{"formula": "BaNi2Cl6", "sg": "P-1", "xc": "r2SCAN+U", "density ρ [g/cc]": 3.27, "decomposition energy ΔEd (compound minus competing phases) [meV atom⁻¹]": 48}
{"formula": "Cu2Mo2Te5", "sg": "P21/m", "xc": "r2SCAN+rVV10", "density ρ [g/cc]": 7.60, "decomposition energy ΔEd (compound minus competing phases) [meV atom⁻¹]": 94, "cohesive energy Ec [eV per atom]": 3.78, "DOS at the Fermi level [per eV per atom]": 0.34}
{"formula": "Ag2MgI4", "sg": "I-42m", "xc": "DFT-r2SCAN", "density ρ [g/cc]": 4.65, "decomposition energy ΔEd (compound minus competing phases) [meV atom⁻¹]": 20, "cohesive energy Ec [eV per atom]": 2.47}
{"formula": "Mg2(CH2O2N)(BO3)", "sg": "Ama2", "xc": "r2SCAN+rVV10", "density ρ [g/cc]": 1.78, "decomposition energy ΔEd (compound minus competing phases) [meV atom⁻¹]": 86}
{"formula": "Bi2SnTe5", "sg": "P1", "xc": "r2SCAN+rVV10", "density ρ [g/cc]": 7.01, "decomposition energy ΔEd (compound minus competing phases) [meV atom⁻¹]": 19, "cohesive energy Ec [eV per atom]": 2.86}
{"formula": "Ru2B3", "sg": "P6_3/mmc", "xc": "revTPSS", "density ρ [g/cc]": 8.43, "DOS at the Fermi level [per eV per atom]": 0.20, "experiment": "density 8.32 g/cm³ (hexagonal, theoretical density)"}
{"formula": "TaV2In", "sg": "P63/mmc", "xc": "DFT-r2SCAN", "density ρ [g/cc]": 9.29, "decomposition energy ΔEd (compound minus competing phases) [meV atom⁻¹]": 349, "cohesive energy Ec [eV per atom]": 4.70}
{"formula": "SrTiO2", "sg": "Cmcm", "xc": "r2SCAN+U", "density ρ [g/cc]": 4.44, "decomposition energy ΔEd (compound minus competing phases) [meV atom⁻¹]": 191}
{"formula": "YHfGe2N5", "sg": "P-6m2", "xc": "DFT-r2SCAN", "density ρ [g/cc]": 6.62, "decomposition energy ΔEd (compound minus competing phases) [meV atom⁻¹]": 300, "cohesive energy Ec [eV per atom]": 5.40}
{"formula": "Bi4Te5", "sg": "P-3m1", "xc": "r2SCAN+rVV10", "density ρ [g/cc]": 7.74, "decomposition energy ΔEd (compound minus competing phases) [meV atom⁻¹]": 2, "cohesive energy Ec [eV per atom]": 2.77, "DOS at the Fermi level [per eV per atom]": 0.01}
{"formula": "Cs2KAs", "sg": "F-43m", "xc": "DFT-r2SCAN", "density ρ [g/cc]": 3.97, "decomposition energy ΔEd (compound minus competing phases) [meV atom⁻¹]": 41, "cohesive energy Ec [eV per atom]": 1.68}
{"formula": "rutile (titanium dioxide)", "xc": "r2SCAN+U", "density ρ [g/cc]": 4.23, "decomposition energy ΔEd (compound minus competing phases) [meV atom⁻¹]": 8, "experiment": "density 4.25 g/cm³ (rutile, from X-ray cell)"}